## FeB-type ZrSi
r2SCAN meta-GGA results
elastic constant C44: 83.5 GPa
elastic constant C55: 101 GPa
elastic constant C66: 145 GPa

## orthorhombic MnFeP2 (space group Pmc21)
r2SCAN meta-GGA results
elastic constant C11: 233 GPa
elastic constant C12: 81.9 GPa
elastic constant C13: 65.2 GPa
elastic constant C22: 320 GPa
elastic constant C23: 86.1 GPa
elastic constant C33: 331 GPa

## hexagonal LaRh6GeAs3 (space group P-6m2)
r2SCAN meta-GGA results
elastic constant C11: 295 GPa
elastic constant C12: 130 GPa
elastic constant C13: 146 GPa
elastic constant C33: 265 GPa
elastic constant C44: 56.1 GPa

## monoclinic MgPd4Cu (space group C2/m)
r2SCAN meta-GGA results
elastic constant C46: 9.5 GPa

## monoclinic Sm2Te4O11 (space group C2/c)
r2SCAN meta-GGA results
elastic constant C44: 39.0 GPa
elastic constant C55: 45.6 GPa
elastic constant C66: 48.3 GPa
elastic constant C15: -17.8 GPa
elastic constant C25: -10.5 GPa
elastic constant C35: -20.8 GPa

## triclinic C18H14F4N2O2 (space group P-1)
r2SCAN+rVV10 results
elastic constant C44: 17.7 GPa
elastic constant C55: 12.3 GPa
elastic constant C66: 16.9 GPa
elastic constant C14: -4.8 GPa
elastic constant C15: -0.5 GPa
elastic constant C16: 7.9 GPa

## rhombohedral LaY2ScS6 (space group R3)
r2SCAN+rVV10 results
elastic constant C11: 112 GPa
elastic constant C12: 66.9 GPa
elastic constant C13: 52.3 GPa
elastic constant C33: 91.5 GPa
elastic constant C44: 29.7 GPa
elastic constant C14: -2.8 GPa

## BaAl2SiS6 (space group P1)
r2SCAN meta-GGA results
elastic constant C11: 75.9 GPa
elastic constant C12: 22.5 GPa
elastic constant C13: 11.2 GPa
elastic constant C22: 74.7 GPa
elastic constant C23: 21.6 GPa
elastic constant C33: 76.0 GPa

## tetragonal Fe4CoIrSi2 (space group P-4m2)
r2SCAN meta-GGA results
elastic constant C11: 391 GPa
elastic constant C12: 98.5 GPa
elastic constant C13: 194 GPa
elastic constant C33: 286 GPa
elastic constant C44: 142 GPa
elastic constant C66: 54.3 GPa

## tetragonal YbAu2Si2 (space group I4/mmm)
r2SCAN meta-GGA results
elastic constant C11: 170 GPa
elastic constant C12: 58.5 GPa
elastic constant C13: 94.0 GPa
elastic constant C33: 190 GPa
elastic constant C44: 50.4 GPa
elastic constant C66: 22.4 GPa

## orthorhombic SrCu2ZnGa (space group Imm2)
r2SCAN meta-GGA results
elastic constant C44: 34.6 GPa
elastic constant C55: 30.8 GPa
elastic constant C66: 12.0 GPa

## tetragonal Nb3Mo4 (space group I4/mmm)
r2SCAN meta-GGA results
elastic constant C11: 416 GPa
elastic constant C12: 138 GPa
elastic constant C13: 142 GPa
elastic constant C33: 405 GPa
elastic constant C44: 62.7 GPa
elastic constant C66: 67.5 GPa

## rhombohedral La6O8Se (space group R-3)
r2SCAN meta-GGA results
elastic constant C15: 12.6 GPa

## monoclinic KFe(SO4)2 (space group C2/m)
r2SCAN+U results
elastic constant C11: 71.4 GPa
elastic constant C12: 34.7 GPa
elastic constant C13: 8.9 GPa
elastic constant C22: 149 GPa
elastic constant C23: 25.6 GPa
elastic constant C33: 50.0 GPa

## ErRu2Si2 (space group I4/mmm)
r2SCAN meta-GGA results
elastic constant C11: 291 GPa
elastic constant C12: 130 GPa
elastic constant C13: 106 GPa
elastic constant C33: 250 GPa
elastic constant C44: 74.5 GPa
elastic constant C66: 127 GPa

## LaSc3Al8 (space group R3m)
r2SCAN meta-GGA results
elastic constant C11: 167 GPa
elastic constant C12: 44.8 GPa
elastic constant C13: 48.8 GPa
elastic constant C33: 151 GPa
elastic constant C44: 69.2 GPa
elastic constant C14: 4.3 GPa